When the (100) surface of Al2MoO6 (P42/mnm) (4.5 Å film) is calculated with MS1, the VBM depth below vacuum is 7.61 eV.
We ran r²SCAN on In3SbS6 (#11) and found that its average volume per atom is 24.0 Å^3/atom.
We ran PET-MAD-S 1.6 (machine-learned potential) on Ti4C2SbP (P-6m2) and found that its formation energy from the elements is -1.02 eV atom⁻¹.
We ran SOGGA on MoNiSi(100) surface (#62) (8.9 Å film) and found that its electron work function is 4.80 eV.
We ran PET-OMat-S (machine-learned potential) on Mn2SiGe (#4) and found that its average volume per atom is 12.6 Å^3/atom.
When SrO3 (#41) is calculated with SevenNet-0 (machine-learned potential) (remark: doubtful: it relaxed to a cell whose proportions differ from the given one's by over 8%), the polycrystalline shear modulus in the Voigt-Reuss-Hill approximation is 15.65 GPa, the E_VRH is 43.23 GPa, the maximum phonon frequency at Γ (simulation cell) is 807.5 cm-1, the ν_VRH is 0.381, the longitudinal sound velocity vl (polycrystalline) is 4.635 km s⁻¹ and the polycrystalline shear wave velocity is 2.029 km s⁻¹.
When Mn at the Si position in akimotoite (MgSiO3) (1 in 8) is calculated with r²SCAN, the total spin magnetic moment of the cell is 3 μ_B and the largest local magnetic moment (spin contribution) is 2.615 μ_B.
When Re at the Mn position in MnAu3Al2 (#12) (1 in 6) is calculated with PBEsol (remark: not the ground state), the unit cell dimension a is 4.375 Å, the lattice constant b is 13.37 Å, the unit-cell edge length c is 6.505 Å, the mean dopant-site bond length (CN = 14) is 2.902 Å and the relative variation of the volume per atom is 0.785 %.